Computed values

Calculations on a neutral vacancy on the molybdenum sublattice (V_{Mo}) in Ti2MoRu (P4/mmm) (calculated in a cell of 32 atoms) with DFT (r2SCAN) yield an avg. 1NN radial relaxation around the defect (+ outward, − inward) of -0.025 Å and a maximum change in position of a host atom of 0.031 Å.

With DFT (r2SCAN), we obtain for Ba2Ag6As5 (I4/mmm) a DOS within ~0.4 eV of E_F of 0.212 states/eV per atom.